Calculated properties

transition-state theory on r²SCAN+rVV10 gives the etch step (*O)2SiCl2 + HCl(g) → (*O)SiCl3 + *OH (HCl breaking the Si-O back bond; once the site has reacted with 1 HCl) on amorphous SiO2 slab terminated with OH at an areal density of 4.1 nm⁻² (at the Si that starts bonded to O at 1.60, O at 1.61, Cl at 2.03 and Cl at 2.04 Å, whose 1.61 Å bond breaks, 1.45 nm² cell) (remark: this method missed its lab check on barriers; one patch of a glass that a learned potential made; one site of one small amorphous model; the surface is metastable, as it has a lower form) a log10(r/s⁻¹) for barrier crossing per vacant site from the gas at 1 Torr and 25 °C of -14.9, a log10(r/s⁻¹) for barrier crossing per vacant site from the gas at 1 Torr and 250 °C of -7.6, a log10(r/s⁻¹) for barrier crossing per vacant site from the gas at 1 Torr and 600 °C of -3.7, a log10 of the rate constant in s⁻¹ for reaction from the adsorbed state at 25 °C of -11.3, a log10 of the rate constant in s⁻¹ for reaction from the adsorbed state at 250 °C of -1.5 and a log10 of the rate constant in s⁻¹ for reaction from the adsorbed state at 600 °C of 3.7.
transition-state theory on HSE06-D3(BJ)//r²SCAN+rVV10 with a ωB97M-V cluster correction predicts that the reaction H(g) + Cl* → HCl(g) (abstraction by a radical) at a surface Si atom on Si(110) surface covered with adsorbed chlorine (1.25 nm² cell) (remark: r2SCAN+rVV10 missed its lab check on barriers; includes the strain of a crowded layer) has a log10(rate/s⁻¹) per free site from the gas at 1 Torr, 400 °C of 2.2, a log10(rate/s⁻¹) per free site from the gas at 1 Torr, 600 °C of 3.1, a log10(rate/s⁻¹) per free site from the gas at 1 Torr, 800 °C of 3.6 and a log10(rate/s⁻¹) per free site from the gas at 1 Torr, 1000 °C of 4.0.
transition-state theory on rev-vdW-DF2//r²SCAN+rVV10 gives the etch step (*Ge)2Si(OH)2 + H2O(g) → (*Ge)Si(OH)3 + *GeH (H2O breaking the Si-Ge back bond; once the site has reacted with 1 H2O) on Si0.5Ge0.5(100)-(2×1), with one H on each dimer atom (at the Si that starts bonded to O at 1.64, O at 1.65, Ge at 2.38 and Ge at 2.39 Å, whose 2.38 Å bond breaks, 1.22 nm² cell) (remark: r2SCAN+rVV10 missed its lab check on barriers; one random arrangement of the alloy) a log10(r/s⁻¹) for barrier crossing per vacant site from the gas at 1 Torr and 25 °C of -9.2, a log10(r/s⁻¹) for barrier crossing per vacant site from the gas at 1 Torr and 250 °C of -4.6, a log10(r/s⁻¹) for barrier crossing per vacant site from the gas at 1 Torr and 600 °C of -2.0, a log10 of the rate constant in s⁻¹ for reaction from the adsorbed state at 25 °C of -5.8, a log10 of the rate constant in s⁻¹ for reaction from the adsorbed state at 250 °C of 1.8 and a log10 of the rate constant in s⁻¹ for reaction from the adsorbed state at 600 °C of 5.8.
transition-state theory on HSE06-D3(BJ)//r²SCAN+rVV10 with a ωB97M-V cluster correction predicts that the etch step (*Ge)2GeF2 + HCl(g) → (*Ge)GeClF2 + *GeH (HCl breaking the Ge-Ge back bond; once the site has reacted with 1 HF) on (2×1)-reconstructed Ge(100) surface with each dimer atom capped by a single H (1.28 nm² cell) (remark: r2SCAN+rVV10 missed its lab check on barriers) has a log10(r/s⁻¹) for barrier crossing per vacant site from the gas at 1 Torr and 25 °C of -28.4, a log10(r/s⁻¹) for barrier crossing per vacant site from the gas at 1 Torr and 250 °C of -14.9, a log10(r/s⁻¹) for barrier crossing per vacant site from the gas at 1 Torr and 600 °C of -7.5, a log10 of the rate constant in s⁻¹ for reaction from the adsorbed state at 25 °C of -23.2, a log10 of the rate constant in s⁻¹ for reaction from the adsorbed state at 250 °C of -8.0 and a log10 of the rate constant in s⁻¹ for reaction from the adsorbed state at 600 °C of 0.1.